Simulation summary

Crystal	Case	Theory	Remark	Activation energy Ea from the lowest-energy pre-reaction state at the bond [eV]
Si28B24N54C8H10 model of amorphous SiBCN with 8 at.% hydrogen	reaction B-C + NH3 → B-NH2 + H-C of one molecule with one B-C bond, at the bond with the lowest-energy activated complex found	r2SCAN+rVV10	barely checked against measurements; the glass is a bond-switching model; this glass's gap and easiest reactions may be those of defects; probably about 0.2 eV too low, to judge by coupled cluster on molecules	1.07